First-principles data

When a C atom (in C4H13NSi2; bonded to 3 H and Si; one of 4 alike) of reacted SiMe3(NHSiMe3) (split into C4H13NSi2 (on Ir) and 2 × CH3 (on Ir)) on uncovered (111) face of iridium (surface coverage 0.98 nm⁻²) is calculated with PBEsol ΔSCF on r2SCAN+rVV10 geometries (remark: not checked against measurements; other products may be lower; a charge-transfer final state, so the main line may lie higher), the core-level C 1s binding-energy shift (relative to C bonded to 3 H and Si in gaseous SiMe3(NHSiMe3), after adding the adsorbate-free surface's work function) is 0.08 eV.
We ran HSE06 ΔSCF on r2SCAN+rVV10 geometries on a C atom (in C3H6O2; bonded to 3 H and C) of reacted EtCOOH (turned into C4H9O2 (with CH3 from the slab, on Si)) on amorphous SiO2 with 2.1 OSiMe3 and 2.1 OH per nm² (coverage 0.69 per nm²) (remark: not checked against measurements; one small patch, and a learned potential made the glass; the surface is metastable, as it has a lower form; other products may be lower) and found that its core-level C 1s binding-energy shift (relative to C bonded to 3 H and C in gaseous EtCOOH) is -1.23 eV.
We ran r2SCAN ΔSCF on HSE06 geometries on a C atom (bonded to 1 H at 1.09 Å and 3 Si at 1.79 to 1.84 Å; bonded to the added H; 1.0 Å into the 4H-SiC from the interface) at N on C's site with added H (charge 0; 2.1 Å into the 4H-SiC from the interface) in a stack of 4H-SiC(11-20) with an overlayer of SiO2 (remark: atoms' shifts narrowly missed their lab check; one small model of the interface) and found that its core-level C 1s binding-energy shift (relative to the mean line inside the 4H-SiC without the defect) is -0.26 eV.
We ran r2SCAN ΔSCF on r2SCAN+rVV10 geometries on a C atom (in C5H5; bonded to H and 2 C; one of 4 alike) of the adsorbed product of the step Si-H* + CoCp2 → Si-C5H5* + CoH(C5H5) on hydrogen-passivated Si(100)-2×1 surface with a single H on every dimer atom (surface coverage 0.85 nm⁻²) (remark: not checked against measurements; the product may have lower forms) and found that its core-level C 1s binding-energy shift (relative to C bonded to 4 H in gaseous CH4) is -2.09 eV, its initial-state part of the C 1s shift (relative to C bonded to 4 H in gaseous CH4) is 0.88 eV and its final-state (screening) part of the C 1s shift (relative to C bonded to 4 H in gaseous CH4) is -2.97 eV.
When a C atom (in C4H10Ga; bonded to 3 H and C; 2.0 Å above the adsorbate-free surface's top heavy atom) of the adsorbed product of the step O-H* + GaEt3 → O-GaEt2* + C2H6 on monoclinic HfO2(-111) hydroxylated to 2.3 bridged and 2.3 terminal OH groups/nm² (surface coverage 0.76 nm⁻²) is calculated with r2SCAN ΔSCF on r2SCAN+rVV10 geometries (remark: not checked against measurements; the product may have lower forms), the core-level C 1s binding-energy shift (relative to C bonded to 3 H and C in gaseous GaEt3) is -0.78 eV, the initial-state part of the C 1s shift (relative to C bonded to 3 H and C in gaseous GaEt3) is 0.20 eV and the final-state (screening) part of the C 1s shift (relative to C bonded to 3 H and C in gaseous GaEt3) is -0.98 eV.
We ran RPBE ΔSCF on r2SCAN+rVV10 geometries on a C atom (bonded to H and 2 C, and to 2 W of the surface) of intact adsorbed ZrCp(NMe2)3 on uncovered (110) face of tungsten (surface coverage 0.88 nm⁻²) (remark: not checked against measurements; partly dissociated, with a bond stretched by over 18%) and found that its core-level C 1s binding-energy shift (relative to C bonded to H, 2 C and Zr in gaseous ZrCp(NMe2)3, after adding the adsorbate-free surface's work function) is -0.41 eV.